First-principles data

When trigonal Hg2Ag2LaCs (space group #164) is calculated with r²SCAN, the calculated band gap E_g is 0.0 eV. When monoclinic Lu2CaTe2Br4 (space group #12) (start: r²SCAN) is calculated with GW (G0W0@r2SCAN), the calculated band gap E_g is 3.5 eV. When monoclinic Li2B2TeSe3 (space group #5) is calculated with r²SCAN, the calculated band gap E_g is 2.1 eV. We ran HSE06 on trigonal TeO2 (space group #154) and found that its calculated band gap E_g is 3.7 eV. Experiment gives TeO2 (amorphous) an optical gap of 3.44 eV. When BaHfS3 (space group I4/mcm) is calculated with HSE06, the calculated band gap E_g is 2.1 eV. When MoO3·H2O (space group P21/c) is calculated with HSE06, the calculated band gap E_g is 3.0 eV. We ran HSE06 on hexagonal BiZnK (space group #194) and found that its calculated band gap E_g is 0.0 eV. We ran HSE06 on hexagonal CuKTe (space group #194) and found that its calculated band gap E_g is 1.7 eV. We ran r2SCAN+U on orthorhombic MnNiO2 (space group #59) and found that its calculated band gap E_g is 2.3 eV. When Tl2MoO4 (space group C2) is calculated with HSE06, the calculated band gap E_g is 4.1 eV. We ran r²SCAN on rhombohedral PaThC2 (space group #166) and found that its calculated band gap E_g is 0.0 eV. When pyrochlore Sc2Si2O7 is calculated with HSE06, the calculated band gap E_g is 5.7 eV.